DFT results

Crystal	Theory	Centre of the filled Pt d states [eV]
orthorhombic PtSi	r2SCAN meta-GGA	-5.14